CsF7Sc2 (#65) by optB88-vdW => effective mass of electrons 2.55 m₀
Ir3V (#221), +1.5% strain applied along the [001] axis by optB88-vdW (remark: without LO-TO splitting) => maximum zone-center phonon frequency (no LO-TO splitting) 176 1/cm
LaO6PoRh (#149) by DFT-HSE06 => average volume per atom 14 Å³/atom
B2MgN4Si (#121) by r²SCAN+D3(BJ)-ATM => lowest zone-center optical phonon frequency (negative if imaginary) 389.5 1/cm, average electronic part of the relative permittivity 4.594, long-wavelength refractive index n_∞ averaged over polarisation directions 2.143, birefringence (n_e − n_o) 0.024